rev-vdW-DF2 run on outward hopping of atomic H at the Mo(110) facet, H coverage 10.7 atoms/nm² (6 per cell), most weakly bound atom moving from its most stable subsurface site (depth ≤ 2.15 Å) to its most stable surface site, the rest staying adsorbed (remark: not checked against measurements; rough, as the saddle is mainly a motion of other atoms; the saddle leads to a state with another adatom moved) finished: zero-point correction to the barrier = -0.06 eV
rev-vdW-DF2 run on inward diffusion of C at the Ni-terminated δ-Ni₂Si(100) surface, b < a < c setting, 1.9 C/nm², from the most stable surface site to the most stable site within 2.15 Å of the surface (remark: not checked against measurements; the highest saddle may be that of a move along the surface) finished: zero-point correction to the barrier = -0.03 eV